Simulation summary

According to PET-OMat-S (machine-learned potential), tetragonal Pb4RhIr [P4/mmm, #123] has a softest optical mode frequency at q = 0 (negative if unstable) of 28.61 cm^-1. At the BLYP level, cubic Hg3BeS4 [P-43m, #215] shows a softest optical mode frequency at q = 0 (negative if unstable) of 28.24 cm^-1. According to MACE-MPA-0 (machine-learned potential), tetragonal PbCu7 [I4/mmm, #139] has a softest optical mode frequency at q = 0 (negative if unstable) of 37.27 cm^-1. According to GGA-PBEsol, rhombohedral RhScH6 [R-3m, #166] has a softest optical mode frequency at q = 0 (negative if unstable) of 43.00 cm^-1. At the MACE-MPA-0 (machine-learned potential) level, orthorhombic Al2ScY5O2 [Amm2, #38] shows a softest optical mode frequency at q = 0 (negative if unstable) of 71.82 cm^-1. According to GGA-PBEsol, rhombohedral CsLaSe2 [R-3m, #166] has a softest optical mode frequency at q = 0 (negative if unstable) of 53.02 cm^-1. According to MACE-MPA-0 (machine-learned potential), tetragonal Al5N4P [I-4m2, #119] has a softest optical mode frequency at q = 0 (negative if unstable) of 135.7 cm^-1. According to GGA-PBEsol, AlSnO3 [P-31m] has a softest optical mode frequency at q = 0 (negative if unstable) of 134.6 cm^-1, a mean electronic dielectric constant ε_∞ of 4.094 and an orientationally averaged refractive index in the long-wavelength limit of 2.023. At the SevenNet-l3i5 (machine-learned potential) level, ZrWMn4 [F-43m] shows a softest optical mode frequency at q = 0 (negative if unstable) of 109.3 cm^-1. At the GGA-PBEsol level, orthorhombic GaRhMn [Pnma, #62] (remark: not the ground state) shows a softest optical mode frequency at q = 0 (negative if unstable) of 65.59 cm^-1. According to MACE-MPA-0 (machine-learned potential), monoclinic In2Ge2Te7 [C2/m, #12] has a softest optical mode frequency at q = 0 (negative if unstable) of -46.75 cm^-1. At the N12 level, rhombohedral AlPdSr2 [R3m, #160] shows a softest optical mode frequency at q = 0 (negative if unstable) of 71.90 cm^-1. According to MACE-MPA-0 (machine-learned potential), orthorhombic W2Si3C5 [Imm2, #44] has a softest optical mode frequency at q = 0 (negative if unstable) of 79.71 cm^-1. According to MACE-MPA-0 (machine-learned potential), tetragonal SnZrHfO6 [I4mm, #107] has a softest optical mode frequency at q = 0 (negative if unstable) of 88.21 cm^-1. According to r²SCAN, AuBe5-type Ni5U (+4.5% biaxial strain in the (111) plane) has a softest optical mode frequency at q = 0 (negative if unstable) of 67.09 cm^-1. At the HISS level, trigonal Sn2NiAuCu [P3m1, #156] shows a softest optical mode frequency at q = 0 (negative if unstable) of 63.20 cm^-1. According to MACE-MPA-0 (machine-learned potential), orthorhombic Zn5Cu [Cmmm, #65] has a softest optical mode frequency at q = 0 (negative if unstable) of 84.07 cm^-1. At the PET-OMat-S (machine-learned potential) level, tetragonal Co5Rh4 [I4/mmm, #139] shows a softest optical mode frequency at q = 0 (negative if unstable) of 125.1 cm^-1. At the PET-OMAD-S (machine-learned potential) level, SrCaPd2In4Si2 [C2] shows a softest optical mode frequency at q = 0 (negative if unstable) of 35.56 cm^-1. According to MACE-MPA-0+D3(BJ) (machine-learned potential), monoclinic Hg4CdMgSe2Te4 [C2, #5] (remark: doubtful: it relaxed to a cell whose proportions differ from the given one's by over 8%) has a softest optical mode frequency at q = 0 (negative if unstable) of 17.34 cm^-1. According to MACE-MPA-0 (machine-learned potential), rhombohedral AlIn6Sb3As4 [R3m, #160] has a softest optical mode frequency at q = 0 (negative if unstable) of 25.47 cm^-1. At the GGA-PBEsol level, tetragonal ScCuMg2S4 [I-42m, #121] shows a softest optical mode frequency at q = 0 (negative if unstable) of 84.52 cm^-1. At the GFN1-xTB (tight binding) level, Pd6Se [R-3m] shows a softest optical mode frequency at q = 0 (negative if unstable) of 53.49 cm^-1. According to MACE-MPA-0 (machine-learned potential), hexagonal NiZr2AsP [P63/mmc, #194] has a softest optical mode frequency at q = 0 (negative if unstable) of 93.77 cm^-1.